DFT results

| Formula | Symmetry | Case | Method | Remark | Result |
|---|---|---|---|---|---|
| the product complex of the gas-phase ligand exchange Ru(Me-amd)2(CO)2 + AlH3 → RuH(Me-amd)(CO)2 + AlH2(Me-amd) | - | singlet; Me-amd: N,N'-dimethylacetamidinate | ωB97X-D3(BJ) | - | entropy at 298 K and 1 bar relative to the separated reactants -199.9 J/(mol K); N-Al distance (additional bond between the two reactants) 1.89 Å; N-Al Mayer bond order (additional bond between the two reactants) 0.77; total Hirshfeld charge on the first reactant's atoms 0.18 e |
| reaction Ru(dmbd)* → Ru(CH3C(CH)C(CH2)CH3)* + H* on Ru(0001) | - | dmbd: 2,3-dimethylbutadiene | RPBE//rev-vdW-DF2 | this method puts whole depositions too far uphill | reaction energy (each species adsorbed separately) 0.38 eV |
| gas-phase dissociation PCl2(OSiMe3)⁻ → PCl(OSiMe3)⁻ + Cl | - | - | ωB97M-V//ωB97X-D3(BJ) | not checked against measurements | dissociation energy at 0 K 3.43 eV |
| one Cu atom on free-standing monolayer h-BN with a six-atom hole (one ring) whose 6 rim atoms each carry one H | - | where it lands, in a periodic sheet of 72 atoms | r2SCAN+rVV10 | - | highest filled level relative to the vacuum (on the atom's side) -4.47 eV; lowest empty level relative to the vacuum (on the atom's side) -3.14 eV |
| sapphire (Al2O3) | - | Zr_Al–C_Al center, charge +2, C3 symmetry, atom: the defect's C, with 3 O as neighbours | r2SCAN meta-GGA | - | single-atom (Einstein) wavenumber (stiffest axis, with all other atoms held) 1236 cm-1; single-atom (Einstein) wavenumber (middle axis, with all other atoms held) 1233 cm-1; single-atom (Einstein) wavenumber (softest axis, with all other atoms held) 736 cm-1 |
| amorphous InGaZnO4 of low density (4.75 g/cm³) | - | Zn atom (bonded to 4 O; 3.95 Å from the defect) at an O vacancy holding one H (charge +1; as H on metal; the missing O was bonded to 2 In and 1 Ga; nearest metals Ga at 1.9 Å, In at 2.4 Å, In at 2.9 Å, Zn at 3.3 Å and Zn at 4.0 Å) | r2SCAN meta-GGA | such values missed their lab check; a learned potential made the glass | quadrupole coupling C_Q of ⁶⁷Zn 18.2 MHz; field-gradient asymmetry η 0.77 |
| otherwise H-covered 4H-SiC(000-1) | - | reaction C2H4(g) → C2H4* (addition to dangling bonds; one C atom bonds to the bare site) at a bare C atom, a neighbouring C bears H, 0.98 nm² cell | transition-state theory on rev-vdW-DF2//r2SCAN+rVV10 | r2SCAN+rVV10 missed its lab check on barriers | log10 of the rate of crossing the barrier in s⁻¹ (from the gas at 1 Torr, per free site, 1100 °C) 2.9; log10 of the rate of crossing the barrier in s⁻¹ (from the gas at 1 Torr, per free site, 1350 °C) 3.0; log10 of the rate of crossing the barrier in s⁻¹ (from the gas at 1 Torr, per free site, 1600 °C) 3.1 |
| a 6-atom Ru cluster on bare α-MoO3(010) | - | lowest form found, unreacted with the surface | r2SCAN+rVV10 | this method missed its lab check; may include a change of the surface itself; an atom lies within the surface | energy to detach one atom as an isolated adatom 1.18 eV |
| Ru(CO)2(NH3)(g) dissociating to Ru(CO)(NH3)(g) and CO(g) | - | - | B2GP-PLYP-D3(BJ)//ωB97X-D3(BJ) | not checked against measurements | bond dissociation energy at 0 K 2.35 eV |
| 10-cation-layer rutile (P42/mnm) TiO2(001) slab in vacuum | - | 2 by 2 cell, each surface having taken up 8 H2O for every 84 Å² | r2SCAN+rVV10 | the same calculation in HSE06 missed its lab check; sensitive to the arrangement of H; the k-mesh can miss a band edge | ionisation energy (from the bulk band edge, mean of both faces) 6.09 eV |
| H/Cu(111) at a coverage of 18.2 atoms/nm² | - | recoil ejection of H from the surface, PKA: outermost H with 3 H–Cu bonds to the surface, direction: outward normal, cell: 0.66 nm², temperature: 0 K | r2SCAN molecular dynamics | this method missed its lab check on differences between elements' cohesive energies | threshold recoil energy 2.42 eV; ratio of the threshold recoil energy to the frozen-atom removal energy 1.01 |
| 5-layer stack of BN in Ab Bc Ab Bc Ca stacking | - | sites labeled bottom to top, uppercase for anions and lowercase for cations | rev-vdW-DF2 | not checked against measurements | valence band maximum relative to the vacuum above -5.762 eV; conduction band minimum relative to the vacuum above -1.580 eV |
| aqueous cleavage of the Si-O bond of Si(C3H7)(OH)2-OSiH3 (a cluster model of a low-k film or a silane's monolayer) by acid hydrolysis with H3O⁺ | - | 3 added explicit waters, c(etchant) = 1 mol/L, along the associative path | PBE0-D3(BJ)/SMD//B3LYP-D4 | this method missed its lab check; probably too high, as the hydronium must stay beside the bond | Gibbs energy barrier at 25 °C (largest rise from the reactants or any minimum reached first) 90.7 kJ/mol; log10 of the Eyring rate per bond in s⁻¹ (25 °C, 1 mol/L of etchant) -3.1 |
| fluorine-terminated (0001) surface of α-quartz SiO2 (9.7 F atoms per nm²) | - | etch step (*O)2SiF2 + FNO(g) → (*O)SiF3 + *ONO (FNO breaking the Si-O back bond), 1.44 nm² slab model | r2SCAN+rVV10 | charges from the smooth valence density | total Bader charge of the atoms that came from the gas (with the products adsorbed) -0.50 e |
| the reaction Pt(CH2)* → Pt* + CH2* on Si-terminated PtSi(011) (axes b < a < c) | - | - | rev-vdW-DF2 | the saddle has no imaginary mode on a rigid slab | Pt-C distance in the transition state (breaking bond) 2.49 Å; net Bader charge on the adsorbate in the transition state -1.32 e; zero-point correction to the forward barrier -0.01 eV |
| [In(C3H2O4)2(H2O)2]- (solvent: water) | - | octahedral, singlet, ligand bound by 4 carboxyl O; ligand, in any protonation state: malonate | B3LYP-D4/C-PCM with no outer waters | a structure keeps a stray imaginary mode | shortest bond length from In to the ligand's carboxyl O 2.139 Å; longest bond length from In to the ligand's carboxyl O 2.154 Å; bond length from In to water 2.266 Å |
| gaseous Mo(NMe2) | - | name: (dimethylamido)molybdenum | PBE0-D3(BJ)//ωB97X-D3(BJ) | not checked against measurements | vertical ionization energy 6.13 eV; adiabatic ionization energy 6.09 eV; vertical electron affinity 0.36 eV; adiabatic electron affinity 0.41 eV; anion vertical detachment energy 0.41 eV |
| InP | F-43m | intrinsic stacking fault (ISF) on (111), 2% biaxial tensile strain in the plane, periodic repeat of 47 Å | HSE06 on r2SCAN geometries | not checked against measurements | calculated band gap without the fault 1.043 eV |
| interstitially incorporated La in amorphous Si3N4 | - | defect charge +3, EF at mid-gap, mean over cells (lowest-energy site in each) | r2SCAN meta-GGA | not checked against measurements; a learned potential made the glass; the guest binds to a flaw of the glass in some cells | solution energy (against bulk La) -0.56 eV; solution energy (against a free La atom) -4.49 eV |
| the gas-phase reaction Sn(vinyl)4 → SnH(vinyl)3 + C2H2 | - | - | r2SCAN-D4//PBE0-D3(BJ) | not checked against measurements | activation enthalpy at 298 K (one step) 304.3 kJ/mol |
| clean Mo(110) surface | - | surface Mo atom (bonded to 10 Mo, and to O of the adsorbate; 0.1 Å above the adsorbate-free surface's top heavy atom) beside intact adsorbed MeOH, adsorbed at an areal density of 0.89/nm² | RPBE ΔSCF on r2SCAN+rVV10 geometries | at best metastable, as a reacted form is lower | core-level Mo 3d5/2 binding energy (from the Fermi level, calibrated to one measured line) 227.87 eV; core-level Mo 3d5/2 binding-energy shift (relative to the substrate's own line) -0.03 eV |
| cubic GaAs | - | point defect Ta_Ga, neutral charge state, spin moment 2 μB, defect density 1×10²⁰ cm⁻³ | r2SCAN + T-matrix and Boltzmann transport | this method missed its lab check; leaves out scattering by the defect's spin or reorientation | mean phonon-defect scattering rate from the force-constant change alone (0.5 THz) 0.024 ns⁻¹; mean phonon-defect scattering rate from the force-constant change alone (1 THz) 0.46 ns⁻¹; mean phonon-defect scattering rate from the force-constant change alone (1.5 THz) 3.6 ns⁻¹; mean phonon-defect scattering rate from the force-constant change alone (2 THz) 23 ns⁻¹; mean phonon-defect scattering rate from the force-constant change alone (3 THz) 17 ns⁻¹; mean phonon-defect scattering rate from the force-constant change alone (4 THz) 2.7 ns⁻¹ |
| TiO2 in the α-PbO2 structure with 1 Ti replaced by Mg and 1 oxygen vacancy in a cell of 16 formula units | - | lowest-energy configuration found, zero stress, space group P1 | r2SCAN+rVV10 | not checked against measurements; the α-PbO2-type cell's phonons weren't tested | shortest lattice constant 4.538 Å; middle lattice constant 4.911 Å; longest lattice constant 5.498 Å; volume per formula unit 30.64 Å³; largest displacement from an ideal site 0.31 Å |
| gas-phase dissociation InH(OEt) → InH + OEt | - | - | ωB97M-V//ωB97X-D3(BJ) | not checked against measurements; a structure keeps a stray imaginary mode | bond dissociation energy at 0 K 1.75 eV |